Q: What does r2SCAN give for an O atom (bonded to 3 Ga; 2.62 Å from the defect) at an O vacancy holding two H (charge 0; as two H on metals; the missing O was bonded to 3 Ga; nearest metals Ga at 1.8 Å, Ga at 1.8 Å, Ga at 2.5 Å, Ga at 3.1 Å and Ga at 3.5 Å) in amorphous Ga2O3 (remark: not checked against measurements; a learned potential made the glass; with the core hole its sign may differ)?
A: The O 1s BE shift (initial state only) vs. mean O BE of the defect-free film is -0.13 eV and the change in the atom's initial-state O 1s binding energy on introducing the defect is 0.00 eV.

Task: estimate the optB88-vdW//r2SCAN+rVV10 result for the reaction Mo(CO)6 → Mo(CO)5* + CO on Cu2O(100) with a bridging OH density of 5.6 nm⁻², as a model of the native oxide on Cu (A = 1.43 nm² per cell) (remark: not checked against measurements).
Answer: E(adsorbed products) − E(separated reactants) 0.01 eV, reaction energy between isolated reactants and isolated products 0.20 eV and energy cost of desorbing the volatile by-product 0.19 eV